BaCuGe in #194, (10-12)-oriented surface by PBEsol -> specific surface energy 0.7 J m⁻²
Sc₂TcCu in #225 by r2SCAN+rVV10 -> elastic shear modulus 55 GPa, Young's modulus of elasticity 143 GPa